Task: estimate the r2SCAN+U result for In₃GaTi₂O₁₀ in P2₁, #4.
Answer: enthalpy of formation -2.48 eV per atom